Compound, Symmetry, Case, Method, Remark, Result
La on Si's site in a stack of amorphous SiO2 between Mo(110) electrodes with 1.8 more O per nm², -, "3.9 Å from the electrode's outer plane at interface 1, in the amorphous SiO2, at a site bonded to 4 O, 8.9×10¹³ per cm²", LAK, one site in one model; the defect moves or rebonds away from this site; includes a wider rearrangement of the stack; only its sign was checked against measurements, electron injection barrier shift (positive = EWF increase) 0.52 eV
gas-phase reaction HfCl4(PMe3) → HfCl4 + PMe3, -, -, CCSD(T)//PBE0-D3(BJ), not checked against measurements, DH_298 (bond dissociation enthalpy) 96.8 kJ/mol
"bare CoSi2(111), ending in a Si-Co-Si trilayer", -, "surface Si atom (bonded to 3 Co and 3 Si, and to O of the adsorbate; 0.1 Å below the adsorbate-free surface's top heavy atom) beside reacted HCOOH (split into OH (on Si) and CHO (on Co and Si)), coverage 0.91 per nm²", r²SCAN ΔSCF on r²SCAN+rVV10 geometries, "its lab check passed, but had no case like this; other products may be lower", "EB(Si 2p3/2) (EF = 0, calibrated to one experimental line) 99.72 eV; binding energy offset of the silicon 2p3/2 photoemission peak from the substrate's own peak 0.33 eV; Si 2p3/2 initial-state shift vs. the substrate line 0.28 eV; final-state contribution to the Si 2p3/2 core-level shift relative to the substrate peak 0.05 eV"
"α-Al2O3 (surface orientation (0001), no adsorbates)", -, "ordered monolayer of the thiol C12H23F3S (R-SH → RS* + H*, R = 12,12,12-trifluorododecyl, H* on a surface anion), 2.56 molecules per nm², 1 per cell", r²SCAN+rVV10 on rev-vdW-DF2 geometries, not checked against measurements, grafting energy per molecule from the vapour onto the ungrafted surface (favourable when negative) -2.42 eV
"Sb-doped m-Hf0.5Zr0.5O2 (P21/c), 6.25 cat% Sb, with 1.56% compensating O vacancies", -, "stress-free, one quasi-random Hf15Zr15Sb2O63 cell", r²SCAN+rVV10, -, average effective coordination number of O 3.4; average bond length lav of O 2.135 Å
amorphous SiO2 surface carrying 4.1 × 10¹⁴ OH/cm², -, "cell's unreacted O-H bonds (3, held in place) around the step O-SiHCl2* + H2O → O-SiHCl(OH)* + HCl (earlier: SiHCl3 binds at O-H and loses Cl as HCl), 1.5 nm² cell", PBEsol Born charges, "not checked against measurements; one small patch, and a learned potential made the glass; the product may have lower forms; rough, from few k-points", total integrated IR intensity of their stretching bands after the step (out-of-plane polarization) 107 km/mol
HI_ads + O_ads -> OH_ads + I_ads on IrAl(110) (mixed Al/Ir-terminated), -, -, RPBE//rev-vdW-DF2, the top lies below the separated reactants or products, barrier height from the separately adsorbed reactants -0.03 eV
BC on Mo(321), -, -, rev-vdW-DF2, this method missed its lab check, "formation energy (gas-phase references: BH3, CH4, H2) -0.88 eV"
diamond (C), -, "substitutional Ni, charge -1, 3 unpaired electrons, no free-carrier scattering, 1e20 defects/cm³", PBEsol (partly with r²SCAN force constants) + T-matrix and Boltzmann transport, "the same calculation in r2SCAN missed its lab check on dopants that give free carriers; leaves out scattering by the defect's spin or reorientation; from a small supercell, whose images affect the defect strongly", phonon thermal conductivity kph at 300 K for a Casimir length of 20 nm 64.6 W/(m K); phonon thermal conductivity kph at 300 K for a Casimir length of 100 nm 175 W/(m K); phonon thermal conductivity kph at 300 K for a Casimir length of 1000 nm 335 W/(m K)
oxygen vacancy (V_O) in amorphous InGaZnO4 quenched at 270 K/ps, -, 168-atom sample no. 2, DD-PBE0, a learned potential made the glass; not checked against measurements; corrected for the glass's own relaxation, "depth of the thermodynamic transition level ε(+2/0) below the CBM, using the most stable site for each charge 0.18 eV"
gaseous Ir(PF3), -, name: (trifluorophosphine)iridium, PBE0-D3(BJ)//ωB97X-D3(BJ), not checked against measurements, vertical IE 8.49 eV; first adiabatic ionization energy 8.23 eV
"a rearranged form of amorphous Si3N4 with NH2 and NH, after replacing 2.6 NH2 per nm² by F", -, 1.16 nm² cell, r²SCAN+rVV10, one patch of a glass that a learned potential made, E_VBM − E_vac for the upper half of the slab -6.02 eV; LUMO level of the upper half of the slab relative to vacuum -1.43 eV
water attack facilitated by H3PO4(aq) on the SiN_x model cluster Si(NH2)(OH)2-NH2 with rupture of the Si–N bond, -, "3 further explicit waters, etchant at 1 mol/L, associative path", PBE0-D3(BJ)/SMD//B3LYP-D4, this method missed its lab check, free energy of adduct intermediate IM3 with respect to the isolated reactants at 25 °C -65.0 kJ/mol; free energy of the Si–N bond-breaking transition state TS4 relative to the isolated reactants at 25 °C -36.4 kJ/mol; ΔGPC relative to isolated reactants (T = 25 °C) -78.9 kJ/mol
W, Im-3m, off-center N on W's site, DFT (PBEsol), not checked against measurements, formation energy above that of the most favorable N site 0.93 eV
α-quartz GeO2, -, interstitial F atom, hybrid DFT (HSE06), this charge state isn't settled, F–Ge nearest-neighbour bond length for charge +1 1.84 Å; F–Ge nearest-neighbour bond length for charge 0 1.81 Å; F–Ge nearest-neighbour bond length for charge -1 1.98 Å
the reaction RhO(Cp)* → RhO* + (Cp)* on Rh(211), -, -, harmonic transition-state theory on rev-vdW-DF2, this method missed its lab check on barriers; the saddle has no imaginary mode on a rigid slab, "log10 kb (s⁻¹ per site, unit coverages) at 300 °C 9.9"
bare Co(0001), -, "reaction [C6H17N2Si]* + Ru(EtCp)2 → EtCp* + [C6H17N2Si]Ru(EtCp)* (Ru(EtCp)2 = bis(ethylcyclopentadienyl)ruthenium) at a full inhibitor layer of bis(dimethylamino)dimethylsilane (bound by SiMe2(NMe2)2 → SiC6H17N2* + ½ H2; 0.7 per nm²), 1.47 nm² cell, gas at 10 Pa", transition-state theory on rev-vdW-DF2//r²SCAN+rVV10, "not checked against measurements; from a constrained structure, not a true saddle; with estimated vibrations", "log10 of the surface reaction rate constant relative to the adsorbed state, k in s⁻¹, T = 250 °C -6.4"
wurtzite AlN, -, "Al-site vanadium, charge +2, no free-carrier scattering, 1e20 defects/cm³", r²SCAN + T-matrix and Boltzmann transport, this method missed its lab check on dopants that give free carriers; the defect's scattering is probably a little low, avg. phonon-defect relaxation rate 1/τ_def (f = 2 THz) 0.26 ns⁻¹; avg. phonon-defect relaxation rate 1/τ_def (f = 3 THz) 1.4 ns⁻¹; avg. phonon-defect relaxation rate 1/τ_def (f = 4 THz) 4.8 ns⁻¹; avg. phonon-defect relaxation rate 1/τ_def (f = 6 THz) 39 ns⁻¹; avg. phonon-defect relaxation rate 1/τ_def (f = 8 THz) 72 ns⁻¹; avg. phonon-defect relaxation rate 1/τ_def (f = 12 THz) 110 ns⁻¹
bare Ru(0001), -, "reaction Ta(NMe2)5 → C10H29N5Ta* + H* (by C-H scission; Ta(NMe2)5 = pentakis(dimethylamido)tantalum), 1.01 nm² cell, gas at 10 Pa", transition-state theory on rev-vdW-DF2//r²SCAN+rVV10, this method missed its lab check on sticking probabilities; with estimated vibrations, "Arrhenius activation energy referenced to the adsorbed state at 250 °C 0.11 eV; log10 of the surface reaction rate constant relative to the adsorbed state, k in s⁻¹, T = 250 °C 12.1; log10 of the back-reaction rate constant in s⁻¹ at 250 °C 3.1; log10 of the reaction probability at 250 °C 0.0"
isolated slab with 6 metal-atom layers built from bulk P42/nmc ZrO2 in the (001) orientation, -, "indexed on a 3.6 × 3.6 × 5.2 Å cell, with 1 HCl taken up on each face per 26 Å² cell", r²SCAN on r²SCAN+rVV10 geometries, "not checked against measurements; the film left that phase as it relaxed, and what it became depends on the search; sensitive to the arrangement of H", magnitude of the vacuum potential step across the slab 0.00 eV
Al(CH3)I2* -> Al(CH3)I* + I* on γ-TiAl(110) with Al termination, -, -, rev-vdW-DF2, -, "dTS(Al-I), breaking bond 3.16 Å; transition-state imaginary-mode wavenumber with immobile slab atoms, sign dropped 17 cm^-1; net QTAIM charge on the adsorbate in the transition state -1.08 e; ΔZPE‡ (forward) 0.00 eV"
cubic Sc2O3, Ia-3, "Sc-site Sb, on the 8a site with 6 O neighbours at a mean 2.12 Å, with the pure elements as reservoirs", r²SCAN with HSE06 band edges, not checked against measurements, energy of defect formation with the Fermi level at the gap centre 6.50 eV; stable charge state q at midgap EF 2 e
c-Si, -, "N-vacancy complex, net spin 1 μB at charge 0 and 0 μB at charge -1", DFT (r2SCAN), "the spin is unsure; such barriers missed their lab check, and real ones can be far lower", "electron capture barrier Eb (classical, CCD, initial charge state q = 0) 0.00 eV; Marcus barrier for electron capture in charge state 0 0.00 eV"
bare monoclinic HfO2(-111), -, "ordered monolayer of the thiol C4H10S (R-SH → RS* + H*, R = butyl, H* on a surface anion), 2.29 molecules per nm², 1 per cell", rev-vdW-DF2, this kind of calculation missed its lab check; such tilts were far too large, tail tilt angle θ from the surface normal 76 degrees